Calculated properties

| formula | symmetry | case | method | remark | result |
|---|---|---|---|---|---|
| amorphous In-Ga-Zn oxide (In:Ga:Zn = 2:1:2) | - | Zn atom (bonded to 5 O at 2.01 to 2.16 Å), defect-free, quenched sample 5 | LAK on r²SCAN geometries | such values missed their lab check; a learned potential made the glass | ⁶⁷Zn quadrupolar coupling constant C_Q 17.4 MHz |
| hydroxylated monoclinic HfO2(-111), with 2.3 terminal OH and 2.3 bridging OH per nm² | - | N atom (in C4H12NSi; bonded to 2 C and Si, and to Hf of the surface) of the adsorbed product of the step O-H* + SiH2(NEt2)2 → O-SiH2(NEt2)* + HNEt2, coverage 0.76 per nm² | r²SCAN ΔSCF on r²SCAN+rVV10 geometries | not checked against measurements; the product may have lower forms | N 1s XPS binding-energy shift relative to N bonded to 2 C and Si in gaseous bis(diethylamino)silane (BDEAS) 0.21 eV; initial-state part of the N 1s shift (relative to N bonded to 2 C and Si in gaseous SiH2(NEt2)2) 1.49 eV; final-state (screening) part of the N 1s shift (relative to N bonded to 2 C and Si in gaseous SiH2(NEt2)2) -1.28 eV |
| ruthenium | P6$_3$/mmc | ordered alloy formed by replacing 1 out of every 16 Ru atoms with Be, electrically neutral P$\bar{6}$m2 cell of Ru$_{15}$Be, tensile test along [0001], fully relaxed apart from the imposed strain | PBEsol | - | Cauchy stress at 1% tensile strain 5.07 GPa; Cauchy stress at 2.5% tensile strain 12.2 GPa; Cauchy stress at 5% tensile strain 22.6 GPa; Cauchy stress at 7.5% tensile strain 30.7 GPa; Cauchy stress at 10% tensile strain 34.8 GPa; Cauchy stress at 12.5% tensile strain 35.9 GPa |
| amorphous In-Ga-Zn oxide (In:Ga:Zn = 1:4:1) | - | Ga atom (neighbours O at 1.84, 1.85 and 1.86 Å; H at 1.67 Å; nearest metal Zn at 2.94 Å; 1.67 Å from the defect) at an O vacancy holding one H (charge +1; as H on metal; the missing O was bonded to 3 Ga; nearest metals Ga at 1.7 Å, Ga at 1.9 Å, Ga at 2.4 Å, Ga at 3.6 Å and Ga at 3.8 Å) | LAK on r²SCAN geometries | such values missed their lab check; a learned potential made the glass | C_Q(⁷¹Ga) 28.3 MHz; EFG asymmetry parameter η 0.34 |
| low-cristobalite SiO$_2$(101) carrying 4.9 single (Q³) SiOH groups per 100 Å² | - | reaction O-Si(OMe)3* + H2O → O-Si(OH)(OMe)2* + MeOH (co-reactant's ligand exchange; following O-H* + Si(OMe)4 → O-Si(OMe)3* + MeOH; the grafted Si is bonded to one O of the surface), lateral cell size 1.63 nm² | transition-state theory on HSE06-D3(BJ)//r²SCAN+rVV10 | r2SCAN+rVV10 missed its lab check on barriers; a higher saddle may lie on the way | base-10 logarithm of the forward reaction rate constant (s⁻¹) from the adsorbed complex at 300 °C -0.2; base-10 logarithm of the forward reaction rate constant (s⁻¹) from the adsorbed complex at 400 °C 1.4 |
| hafnon (hafnium silicate) | - | Cu at the Hf position, net spin moment: 4 μB for charge +1, 3 μB for charge 0 | HSE06 | the same atoms are lower as another defect; the spin is unsure; the carrier changes its orbital on the way; a real capture probably passes through an excited state; from an extrapolated curve; such barriers missed their lab check, and real ones can be far lower | classical barrier to hole trapping by the defect in charge state 0, from configuration-coordinate curves 0.10 eV; activation barrier for capture of a hole at charge 0, Marcus model 0.09 eV |
| wurtzite AlN | P63mc | Hf on Al's site next to Li on Al's site, in its lowest form at each charge | DD-r²SCAN | not checked against measurements | (0/+1) CTL above the VBM 1.24 eV; pressure coefficient of ε(+1/0) − E$_V$ -4 meV/GPa; pressure coefficient of the energy separation from the (+1/0) level up to the CBM 48 meV/GPa |
| sinoite (disilicon dinitride oxide) | - | Mn at the Si position, charge 0, spin 3/2, about C1 symmetry, nucleus: Si with 1 O at 1.62 Å and 3 N at 1.70 to 1.73 Å, 3.02 Å from the atom with the most spin | HSE06 | - | N↑ − N↓ in the atom's Voronoi cell 0.012 electrons; spin-up minus spin-down s occupation in the atom's PAW sphere 0.002 electrons; atomic p spin population ρ$_p$ (PAW sphere) 0.005 electrons; d-projected spin magnetization within the atom's PAW sphere 0.003 electrons |